Computed values

compound; symmetry; system; functional; result
CsCl-type MnNi; -; -; PBEsol; "density of states within about 0.4 eV of the Fermi level 0.803 states/eV per atom; spin polarisation near the Fermi level -40.87 %; largest spin moment on one atom 3.425 μB"
W2SnS4Se2; P1; Cl substituting for S (site 4 of 4), 1 in 16; N12; theoretical gap between filled and empty levels 0.000 eV
Pt4Cu3Sn; I4/mmm; -; BEEF-vdW; density of states within about 0.4 eV of the Fermi level 0.358 states/eV per atom
Ba2Rh3IrSn4; P-4m2; Cd substituting for Sn (site 2 of 3), 1 in 16; PBEsol; substitution energy 0.81 eV